First-principles data

Formula; Symmetry; Case; Functional; Remark; Isotropic hyperfine parameter a for ²⁷Al [MHz]; ²⁷Al anisotropic hyperfine constant b (A∥ = a + 2b) [MHz]
wurtzite aluminum nitride; P6_3mc, No. 186; tungsten-on-aluminum substitution (WAl), charge -1, spin 2, about Cs symmetry, nucleus: Al with 4 N at 1.83 to 1.90 Å, 3.32 Å from the atom with the most spin, mean of 2 alike; DD-PBE0 on HSE06 geometries; "sensitive to the k-mesh; the isotropic part lacks core polarization"; 9.52; 0.51
alpha-Al2O3; R-3c; Ca on Al's site next to F on O's site, charge +1, spin 1/2, about C1 symmetry, nucleus: Al with 6 O at 1.80 to 2.17 Å, 2.17 Å from the atom with the most spin; r2SCAN on HSE06 geometries; the isotropic part lacks core polarization; -18.0; 0.32